First-principles data

dipolar dissociation (DD) channel e⁻ + GeFBr<sub>2</sub> → F⁻ + [GeBr<sub>2</sub>]⁺ + e⁻ (gas phase)
functional: r2SCAN-D4//ωB97X-D3(BJ)
remark: not checked against measurements
thermochemical threshold energy at 0 K: 9.65 eV